First-principles data

formula; space group; case; method; atomic volume [A^3/atom]
ordered InP0.25As0.25Sb0.5; C2; -; PET-OMat-S (machine-learned potential); 32
FeMn3Ti4; I4/mmm; uniaxially strained by +0.8% along [001]; SevenNet-0 (machine-learned potential); 13
MgCoPb; P4/nmm; -; DFT (PBEsol); 19
MoNb6Rh; Pmmm; -; r2SCAN meta-GGA; 17